{"formula": "VAuSb", "sg": "P4/nmm", "xc": "r2SCAN+rVV10", "net spin moment [Bohr magnetons per atom]": 0.00}
{"formula": "(211)-oriented BCo8 surface", "sg": "Fm-3m", "xc": "r²SCAN", "E_surf [J/m²]": 2.36}
{"formula": "(001)-oriented CoPd14ScTh4 surface", "sg": "C2/m", "xc": "r²SCAN", "E_surf [J/m²]": 1.27}
{"formula": "In2Mg4O8", "sg": "P1", "xc": "r²SCAN", "E_f [eV/atom]": -2.24}